With WC, we obtain for Sr2HfTiO6 (I4/m) (remark: doubtful: it includes the strain energy of another functional's geometry) a ΔH$_{mix}$ relative to SrTiO$_3$ (I4/mcm) and SrHfO$_3$ (I4/mcm) of 9.068 meV per atom.